DFT results

compound  case  theory  remark  E_ad (negative values indicate attraction to the surface) [eV]
benzaldehyde adsorbed on amorphous SiO2 with 2.1 OSiMe3 and 2.1 OH per nm²  undissociated, 0.69 molecules/nm²  rev-vdW-DF2//r2SCAN+rVV10  not checked against measurements; one small patch, and a learned potential made the glass; the surface is metastable, as it has a lower form; at best metastable, as a reacted form is lower in r2SCAN+rVV10  -0.63
iPrOH adsorbed on Si(110), with one H on each top Si atom  undissociated, 0.80 molecules/nm²  RPBE-D3//r2SCAN+rVV10  not checked against measurements  -0.27